Computed values

HSE06 ΔSCF on r²SCAN+rVV10 geometries run on (101)-oriented α-cristobalite SiO₂ with a single-silanol surface concentration of 4.9 × 10¹⁴ cm⁻², C atom (in C3H11HfO6Ti; bonded to 3 H and O; one of 3 alike) of the adsorbed product of the step Hf-O-H* + Ti(OMe)4 → Hf-O-Ti(OMe)3* + MeOH (earlier: HfCl4 binds at O-H and loses Cl as HCl, then H2O replaces the grafted group's Cl with OH, releasing HCl (three times)), surface concentration Γ = 0.61 nm⁻² (remark: not checked against measurements; the product may have lower forms) finished: core-level C 1s binding-energy shift (relative to C bonded to 3 H and O in gaseous Ti(OMe)4) = 0.64 eV
r²SCAN+rVV10 run on zero-bias MIM junction of FE ZrO₂(001) (Pca2_1) with Mo(110) on both sides, 6 cation planes thick, bcc Mo strained to fit the film, abrupt single-domain model, polarization counted from cubic fluorite, planes counted from the interface that the polarization points away from (remark: not checked against measurements) finished: local cation–anion polar displacement normal to the interface at cation plane 2 = 0.27 Å, local cation–anion polar displacement normal to the interface at cation plane 3 = 0.29 Å, local cation–anion polar displacement normal to the interface at cation plane 4 = 0.29 Å, local cation–anion polar displacement normal to the interface at cation plane 5 = 0.29 Å
RPBE + Boltzmann transport run on B2 AuMg (remark: the same calculation in r2SCAN missed its lab check) finished: electron mean free path at 295 K, ρλ/ρph = 14.9 nm, λe (current-weighted, T = 295 K) = 15.5 nm
RPBE//rev-vdW-DF2 run on the reaction MoHCp2* → MoCp2* + H* on Mo(110) finished: activation barrier relative to the adsorbed reactant = 0.12 eV
r²SCAN+rVV10 run on one H₂S molecule on free-standing nanoporous monolayer h-BN (one six-atom ring removed, 6 rim atoms each terminated by one H), transition-state structure for through-plane transport finished: vertical distance from the center of mass (COM) to the sheet's midplane = 0.33 Å, in-plane radial distance r of the center of mass from the defect center = 0.43 Å, acute angle between the line from the molecule's S to the mean of its H and the sheet's normal = 61 degrees, net Bader charge on the molecule = 0.04 e, shortest distance from the molecule's H to the sheet's H = 1.81 Å, d_min(S_mol–B_sheet) = 2.63 Å
LAK on r²SCAN geometries run on amorphous In-Zn mixed oxide with a molar In-to-Zn ratio of 5:1, O atom (bonded to 3 In and 1 Zn; 3.89 Å from the defect) at an O vacancy holding one H (charge +1; as H on metal; the missing O was bonded to 4 In; nearest metals In at 2.2 Å, In at 2.3 Å, In at 2.5 Å, In at 2.7 Å and Zn at 2.9 Å) (remark: such values missed their lab check; a learned potential made the glass) finished: C_Q(¹⁷O) = 1.75 MHz
ωB97X-D3(BJ) run on gaseous Si(CF3)F⁻, doublet, anion of: fluoro(trifluoromethyl)silicon finished: Si partial atomic charge (Hirshfeld) = -0.29 e, net Hirshfeld charge on the CF3 ligand = -0.42 e, q_Hirshfeld(terminal F on central Si) = -0.29 e, Hirshfeld spin on Si = 0.82, net spin population on the trifluoromethyl moiety from Hirshfeld partitioning = 0.12, integrated spin density on the monoatomic F ligand of the central Si (Hirshfeld partitioning) = 0.06
B3LYP-D4/C-PCM run on the aqueous cleavage of the Ge-O bond of Ge(OH)3-OSiH3 (a cluster model of SiGe's oxide) by HF with H3O⁺, 3 further explicit waters, etchant at 1 mol/L, its parts already together, associative path (remark: this method missed its lab check) finished: Gibbs free energy rise ΔG (25 °C, between the two barrier-defining points of ωB97M-V) = 34.1 kJ mol⁻¹